Relaxed structures from a DFT study of these cases:
- the reaction Hf(PEt3)* + PEt3(g) → Hf(PEt3)2* at a top Hf atom (originally bonded to 6 F; already out on the surface, 6.3 Å from its lattice site) on fluorinated monoclinic HfO2(-111), with 18.3 F per nm²
- the reaction Hf(PEt3)2* + 4 F* → Hf vacancy + HfF4(PEt3)2(g) at a top Hf atom (originally bonded to 6 F; already out on the surface, 6.3 Å from its lattice site) on fluorinated monoclinic HfO2(-111), with 18.3 F per nm²
- the reaction Hf* + 4 F* → Hf vacancy + HfF4(g) at a top Hf atom (originally bonded to 6 F; already out on the surface, 6.3 Å from its lattice site) on fluorinated monoclinic HfO2(-111), with 18.3 F per nm²
- the reaction Hf* + 4 F* + 2 PEt3(g) → Hf vacancy + HfF4(PEt3)2(g) at a top Hf atom (originally bonded to 6 F; already out on the surface, 6.3 Å from its lattice site) on fluorinated monoclinic HfO2(-111), with 18.3 F per nm²
- a top Hf atom (originally bonded to 6 F; already out on the surface, 6.3 Å from its lattice site) carrying 1 PEt3 on fluorinated monoclinic HfO2(-111), with 18.3 F per nm²
- a top Hf atom (originally bonded to 6 F; already out on the surface, 6.3 Å from its lattice site) carrying 2 PEt3 on fluorinated monoclinic HfO2(-111), with 18.3 F per nm²

They can include metastable forms and reference structures, such as a clean host or a free molecule. Learned potentials proposed many of the starting structures, and made any amorphous part.

A slab (C12F48H30Hf36O48P2), relaxed in r2SCAN+rVV10 with the first 48 atoms held:
176
Lattice="11.8704 0 0 -4.9449 11.0328 0 0 0 30" pbc="T T F"
F 9.338 1.95 6.002
F 3.736 5.632 6
F -1.868 9.308 6
F 6.496 1.331 6.55
F 0.893 5.012 6.549
F 7.156 8.689 6.55
F 2.478 2.904 6.79
F 8.741 6.584 6.793
F 3.136 10.257 6.793
F -0.059 2.375 6.91
F 6.208 6.051 6.912
F 0.603 9.726 6.913
F 7.902 3.656 7.112
F 2.297 7.333 7.113
F -3.308 11.009 7.113
F 10.588 0.273 7.436
F 4.982 3.952 7.436
F -0.624 7.63 7.437
O 4.238 0.622 7.831
Hf 9.644 2.478 7.787
O -1.368 4.301 7.831
Hf 4.039 6.155 7.787
O 4.898 7.978 7.832
Hf -1.566 9.832 7.787
Hf 6.326 0.195 8.047
Hf 0.721 3.875 8.045
Hf 6.986 7.552 8.046
Hf 3.796 2.488 8.232
Hf -1.809 6.166 8.234
Hf 4.457 9.844 8.233
F 8.348 0.873 8.5
F 2.743 4.551 8.499
F -2.862 8.229 8.502
Hf 0.484 0.349 8.714
Hf 6.749 4.027 8.713
Hf 1.143 7.705 8.713
F 1.806 2.053 8.871
O 5.873 2.157 8.941
F 8.072 5.729 8.873
O 0.267 5.835 8.941
F 2.467 9.407 8.875
O 6.533 9.512 8.942
O -0.677 2.062 9.205
O 5.588 5.74 9.205
O -0.017 9.419 9.206
O 8.494 3.226 9.455
O 2.889 6.904 9.455
O -2.716 10.583 9.456
O 3.786 2.919 10.189
O -1.796 6.562 10.175
O 4.483 10.296 10.164
O 6.587 0.208 10.474
O 0.999 3.845 10.503
O 7.278 7.557 10.479
O 0.215 0.257 10.806
O 6.482 3.944 10.812
O 0.871 7.619 10.815
Hf 5.459 2.001 11.11
Hf -0.069 5.641 11.103
Hf 6.155 9.316 11.081
O 4.87 7.774 11.194
O 4.195 0.419 11.266
Hf -0.271 2.302 11.252
O -1.372 4.082 11.33
Hf 5.968 5.99 11.284
Hf 0.364 9.677 11.3
Hf 8.543 3.495 11.516
Hf 2.921 7.133 11.505
O -1.583 9.037 11.54
Hf -2.676 10.844 11.501
O 9.647 1.691 11.583
O 4.043 5.356 11.554
Hf 8.346 0.127 11.692
Hf -2.846 7.458 11.715
Hf 2.763 3.792 11.833
O 8.014 5.535 12.017
O 2.413 9.241 11.97
O 1.746 1.833 12.07
O 7.223 1.913 12.279
O 1.668 5.588 12.268
O -3.972 9.258 12.321
O -1.15 6.541 12.633
O 5.097 10.189 12.633
O 4.45 2.838 12.702
F -0.261 2.466 13.341
O 5.961 6.307 13.345
O 0.437 9.984 13.371
O 3.416 7.538 13.527
O 8.721 3.649 13.628
O -2.289 10.895 13.611
O 8.048 0.036 13.886
O -3.219 7.312 13.861
O 2.332 3.628 13.997
Hf 7.663 5.374 14.105
F 0.884 7.412 14.071
Hf 2.179 9.141 14.058
Hf 1.456 1.629 14.224
O 0.2 0.008 14.278
F -0.032 4.963 14.317
Hf 7.683 2.105 14.448
O 6.418 3.767 14.481
F 6.2 8.687 14.457
Hf -3.503 9.323 14.477
Hf -1.179 6.797 14.599
Hf 5.2 10.681 14.569
F 5.667 1.288 14.661
Hf 4.48 3.337 14.762
Hf 4.811 7.047 14.934
F 9.734 1.562 14.962
O 3.963 5.255 14.984
Hf 1.826 5.455 15.042
O -1.477 8.741 15.002
Hf -0.677 10.623 15.116
F 3.33 1.62 15.209
F 3.91 9.214 15.329
F 9.329 5.522 15.457
F 6.62 6.131 15.725
F 1.16 9.64 15.731
F 0.696 2.225 15.874
F 2.714 7.144 15.885
F -2.777 10.651 15.942
F 0.127 6.468 16.151
F 7.81 8.536 16.325
F 7.648 2.103 16.358
F 5.818 10.324 16.541
F 4.761 3.152 16.655
F 1.878 4.51 16.658
F 5.217 7.791 16.829
F 4.509 0.032 16.951
H 10.977 1.903 17.476
H 7.507 4.902 17.524
H 1.927 1.226 17.612
H -2.504 6.604 18.001
Hf 6.592 8.951 18.031
H -1.957 4.929 18.126
H 5.03 4.941 18.062
H 9.109 0.478 18.504
H 8.758 2.196 18.544
C 7.807 5.182 18.535
H 3.617 7.001 18.507
C 10.874 1.76 18.553
C 9.249 5.677 18.564
C 1.862 1.115 18.693
C 9.431 1.43 18.929
H 2.569 0.321 18.95
P 0.192 0.452 19.027
H -0.677 2.695 19.025
C 5.015 5.421 19.046
F -3.602 8.772 18.968
H 3.236 2.716 19.074
H 1.56 3.238 19.052
H 7.688 4.282 19.149
H 2.866 5.518 19.086
P 6.566 6.394 19.139
C 3.71 6.194 19.231
F 5.147 9.169 19.272
C 2.224 2.433 19.37
H -2.281 5.873 19.581
H 5.098 4.603 19.771
H 9.298 1.368 20.01
H 3.628 6.637 20.223
H 2.192 2.364 20.46
C 0.04 0.403 20.858
C 7.018 6.516 20.915
H 7.973 7.048 20.934
H 5.982 11.009 21.071
H 0.023 1.439 21.213
H -3.791 9.605 21.225
H 7.21 5.498 21.272
H 2.12 0.031 21.379
H 5.726 8.196 21.421
C -3.813 10.64 21.564
C 6.002 7.217 21.812
H 5.088 6.63 21.91
H -3.981 10.644 22.643
H 6.415 7.353 22.813

A slab (C12F48H30Hf36O48P2), relaxed in r2SCAN+rVV10 with the first 48 atoms held:
176
Lattice="11.8704 0 0 -4.9449 11.0328 0 0 0 30" pbc="T T F"
F 9.338 1.95 6.002
F 3.736 5.632 6
F -1.868 9.308 6
F 6.496 1.331 6.55
F 0.893 5.012 6.549
F 7.156 8.689 6.55
F 2.478 2.904 6.79
F 8.741 6.584 6.793
F 3.136 10.257 6.793
F -0.059 2.375 6.91
F 6.208 6.051 6.912
F 0.603 9.726 6.913
F 7.902 3.656 7.112
F 2.297 7.333 7.113
F -3.308 11.009 7.113
F 10.588 0.273 7.436
F 4.982 3.952 7.436
F -0.624 7.63 7.437
O 4.238 0.622 7.831
Hf 9.644 2.478 7.787
O -1.368 4.301 7.831
Hf 4.039 6.155 7.787
O 4.898 7.978 7.832
Hf -1.566 9.832 7.787
Hf 6.326 0.195 8.047
Hf 0.721 3.875 8.045
Hf 6.986 7.552 8.046
Hf 3.796 2.488 8.232
Hf -1.809 6.166 8.234
Hf 4.457 9.844 8.233
F 8.348 0.873 8.5
F 2.743 4.551 8.499
F -2.862 8.229 8.502
Hf 0.484 0.349 8.714
Hf 6.749 4.027 8.713
Hf 1.143 7.705 8.713
F 1.806 2.053 8.871
O 5.873 2.157 8.941
F 8.072 5.729 8.873
O 0.267 5.835 8.941
F 2.467 9.407 8.875
O 6.533 9.512 8.942
O -0.677 2.062 9.205
O 5.588 5.74 9.205
O -0.017 9.419 9.206
O 8.494 3.226 9.455
O 2.889 6.904 9.455
O -2.716 10.583 9.456
O 3.792 2.912 10.183
O -1.795 6.569 10.182
O 4.485 10.298 10.162
O 6.595 0.198 10.475
O 1.008 3.872 10.523
O 7.269 7.558 10.49
O 0.208 0.256 10.806
O 6.48 3.948 10.812
O 0.879 7.613 10.824
Hf 5.471 1.995 11.104
Hf -0.097 5.659 11.137
Hf 6.161 9.317 11.082
O 4.853 7.782 11.213
O 4.201 0.417 11.252
Hf -0.265 2.309 11.255
O -1.378 4.085 11.305
Hf 5.968 5.997 11.286
Hf 0.361 9.677 11.298
Hf 8.543 3.501 11.516
O 4.024 5.36 11.545
Hf 2.923 7.137 11.497
O -1.578 9.043 11.54
Hf -2.677 10.853 11.502
O 9.662 1.691 11.61
Hf 8.355 0.127 11.691
Hf -2.827 7.456 11.745
Hf 2.774 3.769 11.812
O 1.742 1.835 12.047
O 8.011 5.538 12.011
O 2.426 9.234 11.989
O 7.232 1.91 12.271
O -3.964 9.265 12.317
O 1.647 5.591 12.366
O 5.078 10.166 12.63
O 4.47 2.826 12.685
O -1.147 6.543 12.67
F -0.213 2.587 13.336
O 5.961 6.351 13.331
O 0.432 9.983 13.366
O 8.723 3.66 13.612
O 3.281 7.42 13.576
O -2.292 10.943 13.597
O 8.048 0.045 13.89
O 2.382 3.623 13.94
O -3.251 7.325 13.884
Hf 7.646 5.381 14.094
Hf 2.158 9.16 14.063
O 0.172 0.059 14.195
Hf 1.452 1.658 14.239
F 0.83 7.453 14.272
Hf 7.694 2.115 14.439
O 6.429 3.766 14.472
F -0.025 5.112 14.524
F 6.202 8.712 14.452
Hf -3.526 9.361 14.463
Hf 5.198 10.71 14.555
F 5.664 1.299 14.655
Hf 1.982 5.581 14.699
Hf -1.263 6.827 14.726
Hf 4.497 3.326 14.756
F 9.75 1.599 14.921
O 4.06 5.253 14.907
Hf 4.832 7.075 14.966
O -1.541 8.824 14.955
Hf -0.698 10.654 15.107
F 3.327 1.642 15.231
F 3.929 9.192 15.272
F 9.225 5.492 15.481
F 6.593 6.143 15.723
F 1.178 9.738 15.728
F 0.696 2.237 15.886
F 2.813 7.114 15.922
F -2.876 10.743 15.903
F 7.657 2.073 16.346
F 7.81 8.574 16.325
F 1.797 4.739 16.384
F -0.418 6.805 16.457
F 5.819 10.364 16.512
F 4.778 3.179 16.652
F 5.245 7.84 16.837
F -0.527 11.02 16.962
H 10.958 1.973 17.466
H 1.978 1.204 17.604
H 7.406 4.941 17.563
Hf 6.61 9.007 18.039
H 4.93 5.052 18.102
H -2.532 6.559 18.097
H -2.07 4.864 18.182
H 9.095 0.532 18.463
C 10.858 1.816 18.542
H 3.57 7.15 18.511
H 8.743 2.248 18.568
C 7.703 5.199 18.582
C 9.165 5.627 18.636
C 1.86 1.197 18.685
H 1.528 3.341 18.779
C 9.42 1.469 18.918
H 2.567 0.447 19.05
P 0.194 0.522 19.01
H -0.701 2.749 19.024
H 3.193 2.844 19.018
F -3.597 8.822 18.989
C 4.925 5.544 19.081
H 2.779 5.703 19.118
C 2.157 2.583 19.247
H 7.53 4.301 19.186
P 6.51 6.463 19.173
F 5.145 9.257 19.249
C 3.643 6.356 19.252
H -2.366 5.778 19.662
H 4.981 4.732 19.816
H 9.296 1.369 19.998
H 3.575 6.82 20.236
H 2.023 2.634 20.33
C 0.037 0.474 20.843
C 6.962 6.589 20.948
H 7.939 7.079 20.961
H 10.945 0.003 21.054
H -0.032 1.51 21.193
H -3.683 9.744 21.204
H 7.108 5.569 21.321
H 2.124 0.229 21.407
H 5.749 8.336 21.426
C -3.782 10.769 21.56
C 5.977 7.35 21.831
H 5.035 6.81 21.932
H -3.975 10.742 22.634
H 6.393 7.48 22.832

A slab (C12F48H30Hf36O48P2), relaxed in r2SCAN+rVV10 with the first 48 atoms held:
176
Lattice="11.8704 0 0 -4.9449 11.0328 0 0 0 30" pbc="T T F"
F 9.338 1.95 6.002
F 3.736 5.632 6
F -1.868 9.308 6
F 6.496 1.331 6.55
F 0.893 5.012 6.549
F 7.156 8.689 6.55
F 2.478 2.904 6.79
F 8.741 6.584 6.793
F 3.136 10.257 6.793
F -0.059 2.375 6.91
F 6.208 6.051 6.912
F 0.603 9.726 6.913
F 7.902 3.656 7.112
F 2.297 7.333 7.113
F -3.308 11.009 7.113
F 10.588 0.273 7.436
F 4.982 3.952 7.436
F -0.624 7.63 7.437
O 4.238 0.622 7.831
Hf 9.644 2.478 7.787
O -1.368 4.301 7.831
Hf 4.039 6.155 7.787
O 4.898 7.978 7.832
Hf -1.566 9.832 7.787
Hf 6.326 0.195 8.047
Hf 0.721 3.875 8.045
Hf 6.986 7.552 8.046
Hf 3.796 2.488 8.232
Hf -1.809 6.166 8.234
Hf 4.457 9.844 8.233
F 8.348 0.873 8.5
F 2.743 4.551 8.499
F -2.862 8.229 8.502
Hf 0.484 0.349 8.714
Hf 6.749 4.027 8.713
Hf 1.143 7.705 8.713
F 1.806 2.053 8.871
O 5.873 2.157 8.941
F 8.072 5.729 8.873
O 0.267 5.835 8.941
F 2.467 9.407 8.875
O 6.533 9.512 8.942
O -0.677 2.062 9.205
O 5.588 5.74 9.205
O -0.017 9.419 9.206
O 8.494 3.226 9.455
O 2.889 6.904 9.455
O -2.716 10.583 9.456
O 3.786 2.919 10.189
O -1.796 6.562 10.174
O 4.483 10.296 10.164
O 6.587 0.208 10.475
O 0.998 3.844 10.502
O 7.278 7.556 10.479
O 0.216 0.257 10.806
O 6.482 3.945 10.812
O 0.87 7.619 10.815
Hf 5.459 2.001 11.11
Hf -0.069 5.641 11.102
Hf 6.154 9.316 11.08
O 4.87 7.774 11.196
O 4.196 0.419 11.265
Hf -0.272 2.302 11.252
O -1.373 4.082 11.33
Hf 5.968 5.99 11.285
Hf 0.364 9.677 11.3
Hf 8.542 3.496 11.517
Hf 2.921 7.133 11.506
O -1.583 9.037 11.539
Hf -2.675 10.844 11.5
O 9.647 1.691 11.583
O 4.044 5.356 11.555
Hf 8.346 0.127 11.692
Hf -2.846 7.457 11.714
Hf 2.763 3.792 11.832
O 8.013 5.535 12.018
O 2.414 9.24 11.971
O 1.746 1.834 12.071
O 7.223 1.914 12.28
O 1.668 5.588 12.263
O -3.972 9.258 12.319
O -1.148 6.541 12.633
O 5.098 10.19 12.632
O 4.449 2.838 12.702
F -0.262 2.468 13.34
O 5.96 6.306 13.349
O 0.437 9.983 13.37
O 3.415 7.536 13.53
O 8.721 3.65 13.629
O -2.289 10.893 13.609
O 8.048 0.037 13.885
O -3.218 7.311 13.859
O 2.333 3.631 13.999
Hf 7.663 5.375 14.108
F 0.886 7.411 14.074
Hf 2.179 9.141 14.057
Hf 1.455 1.63 14.221
O 0.2 0.008 14.276
F -0.028 4.964 14.319
Hf 7.683 2.105 14.449
O 6.419 3.767 14.485
F 6.199 8.687 14.457
Hf -3.501 9.322 14.473
Hf -1.178 6.797 14.599
Hf 5.201 10.68 14.568
F 5.667 1.286 14.658
Hf 4.48 3.335 14.761
Hf 4.809 7.049 14.94
F 9.735 1.562 14.962
O 3.966 5.253 14.996
O -1.475 8.74 14.999
Hf 1.827 5.453 15.053
Hf -0.677 10.623 15.115
F 3.327 1.617 15.204
F 3.907 9.218 15.33
F 9.329 5.526 15.463
F 6.619 6.132 15.73
F 1.161 9.642 15.73
F 0.691 2.23 15.869
F 2.716 7.142 15.893
F -2.779 10.648 15.941
F 0.128 6.467 16.154
F 7.82 8.522 16.313
F 7.65 2.098 16.359
F 5.827 10.321 16.541
F 4.76 3.126 16.649
F 1.88 4.509 16.671
F 5.209 7.806 16.83
F 4.505 0.027 16.951
H 10.957 1.889 17.475
H 7.658 4.881 17.506
H 1.903 1.255 17.595
H 4.995 5.18 17.755
Hf 6.617 8.947 18.023
H -2.417 6.618 18.067
H -1.839 4.958 18.248
H 9.118 0.443 18.539
H 8.741 2.155 18.548
C 7.898 5.168 18.532
C 10.864 1.751 18.554
C -2.545 5.696 18.635
C 1.858 1.126 18.675
C 5.067 5.404 18.822
H 3.661 7.065 18.826
H 2.572 0.33 18.906
C 9.428 1.408 18.944
F -3.569 8.783 18.946
P 0.195 0.454 19.026
H -0.692 2.692 19.018
H 3.229 2.731 19.043
P 6.606 6.364 19.039
H 1.55 3.24 19.087
H 7.765 4.263 19.133
H 2.933 5.481 19.095
H 5.198 4.43 19.305
C 3.803 6.101 19.314
F 5.225 9.092 19.335
C 2.229 2.433 19.366
H -2.271 5.916 19.668
H 9.303 1.364 20.027
H 3.832 6.276 20.392
H 2.234 2.343 20.454
C 0.061 0.417 20.857
C 6.825 6.56 20.851
H 7.761 7.11 20.982
H 6.003 11.03 21.086
H 0.058 1.455 21.206
H 6.028 7.236 21.175
H -3.796 9.606 21.23
H 2.147 0.014 21.336
H 7.654 4.622 21.397
H 5.898 4.712 21.538
C -3.789 10.646 21.552
C 6.824 5.275 21.67
H -3.931 10.673 22.634
H 6.922 5.502 22.733

A slab (C12F48H30Hf36O48P2), relaxed in r2SCAN+rVV10 with the first 48 atoms held:
176
Lattice="11.8704 0 0 -4.9449 11.0328 0 0 0 30" pbc="T T F"
F 9.338 1.95 6.002
F 3.736 5.632 6
F -1.868 9.308 6
F 6.496 1.331 6.55
F 0.893 5.012 6.549
F 7.156 8.689 6.55
F 2.478 2.904 6.79
F 8.741 6.584 6.793
F 3.136 10.257 6.793
F -0.059 2.375 6.91
F 6.208 6.051 6.912
F 0.603 9.726 6.913
F 7.902 3.656 7.112
F 2.297 7.333 7.113
F -3.308 11.009 7.113
F 10.588 0.273 7.436
F 4.982 3.952 7.436
F -0.624 7.63 7.437
O 4.238 0.622 7.831
Hf 9.644 2.478 7.787
O -1.368 4.301 7.831
Hf 4.039 6.155 7.787
O 4.898 7.978 7.832
Hf -1.566 9.832 7.787
Hf 6.326 0.195 8.047
Hf 0.721 3.875 8.045
Hf 6.986 7.552 8.046
Hf 3.796 2.488 8.232
Hf -1.809 6.166 8.234
Hf 4.457 9.844 8.233
F 8.348 0.873 8.5
F 2.743 4.551 8.499
F -2.862 8.229 8.502
Hf 0.484 0.349 8.714
Hf 6.749 4.027 8.713
Hf 1.143 7.705 8.713
F 1.806 2.053 8.871
O 5.873 2.157 8.941
F 8.072 5.729 8.873
O 0.267 5.835 8.941
F 2.467 9.407 8.875
O 6.533 9.512 8.942
O -0.677 2.062 9.205
O 5.588 5.74 9.205
O -0.017 9.419 9.206
O 8.494 3.226 9.455
O 2.889 6.904 9.455
O -2.716 10.583 9.456
O 3.786 2.919 10.189
O -1.795 6.563 10.174
O 4.483 10.296 10.163
O 6.586 0.207 10.473
O 1 3.847 10.505
O 7.277 7.556 10.478
O 0.214 0.257 10.806
O 6.481 3.945 10.812
O 0.872 7.618 10.816
Hf 5.458 2.001 11.109
Hf -0.068 5.642 11.103
Hf 6.155 9.316 11.079
O 4.869 7.774 11.191
O 4.195 0.419 11.263
Hf -0.272 2.302 11.252
O -1.372 4.083 11.328
Hf 5.968 5.991 11.286
Hf 0.363 9.677 11.302
Hf 8.543 3.495 11.515
Hf 2.923 7.135 11.507
O -1.583 9.038 11.542
Hf -2.677 10.846 11.502
O 9.646 1.691 11.583
O 4.043 5.356 11.556
Hf 8.344 0.127 11.69
Hf -2.847 7.459 11.713
Hf 2.763 3.79 11.832
O 8.015 5.535 12.015
O 2.412 9.242 11.972
O 1.743 1.833 12.071
O 7.222 1.912 12.278
O 1.669 5.589 12.275
O -3.973 9.259 12.319
O -1.149 6.545 12.628
O 5.095 10.187 12.629
O 4.447 2.832 12.701
F -0.266 2.467 13.339
O 5.965 6.316 13.347
O 0.439 9.991 13.372
O 3.421 7.543 13.53
O 8.722 3.646 13.625
O -2.289 10.898 13.613
O 8.049 0.038 13.886
O -3.217 7.314 13.859
O 2.331 3.625 13.991
Hf 7.663 5.374 14.102
F 0.885 7.423 14.053
Hf 2.181 9.146 14.06
Hf 1.451 1.633 14.228
O 0.198 0.007 14.268
F -0.033 4.968 14.308
Hf 7.682 2.109 14.445
O 6.414 3.768 14.463
F 6.199 8.688 14.458
Hf -3.503 9.325 14.476
Hf -1.176 6.803 14.592
Hf 5.201 10.68 14.561
F 5.667 1.291 14.672
Hf 4.477 3.337 14.76
Hf 4.815 7.05 14.946
F 9.728 1.558 14.972
O 3.968 5.257 14.969
Hf 1.831 5.466 15.013
O -1.478 8.746 15.004
Hf -0.68 10.627 15.118
F 3.323 1.625 15.217
F 3.914 9.219 15.337
F 9.343 5.513 15.438
F 6.626 6.116 15.73
F 1.16 9.646 15.732
F 0.656 2.222 15.865
F 2.722 7.145 15.88
F -2.79 10.658 15.944
F 0.148 6.483 16.131
F 7.816 8.523 16.316
F 7.647 2.153 16.357
F 5.834 10.317 16.534
F 1.873 4.509 16.623
F 4.761 3.162 16.652
F 5.226 7.775 16.848
F 4.496 0.028 16.956
H 10.669 1.851 17.506
H 8.081 5.023 17.467
H 1.67 1.276 17.628
H -2.257 7.043 17.757
H 5.245 5.172 17.905
H -1.399 5.518 18.022
Hf 6.608 8.966 18.026
C -2.193 6.164 18.4
H 8.913 0.266 18.486
C 8.355 5.406 18.451
C 10.564 1.688 18.582
H 8.419 1.947 18.575
C 1.59 1.239 18.714
C 9.152 1.229 18.939
F -3.555 8.968 18.928
H 2.352 0.528 19.043
H 2.777 3.01 18.954
H 1.062 3.337 18.953
H 6.448 3.307 18.951
C 5.509 5.263 18.961
P -0.029 0.472 19.067
H -1.075 2.641 19.068
H 8.439 4.535 19.11
P 6.938 6.401 19.055
C 1.815 2.629 19.298
F 5.19 8.974 19.316
H 4.673 5.78 19.442
H -1.894 6.522 19.387
H 4.811 3.309 19.558
C 5.741 3.876 19.554
H 9.023 1.124 20.018
H 1.816 2.624 20.391
H 6.111 3.923 20.581
C 7.33 6.552 20.845
C -0.172 0.43 20.898
H 8.157 7.265 20.907
H 5.801 10.975 21.119
H -0.251 1.464 21.249
H 7.718 5.587 21.186
H -3.887 9.707 21.258
H 1.929 0.191 21.416
H 5.741 7.946 21.368
C -3.974 10.737 21.601
H 5.363 6.264 21.724
C 6.164 7.005 21.718
H 6.496 7.14 22.749
H -4.141 10.726 22.679
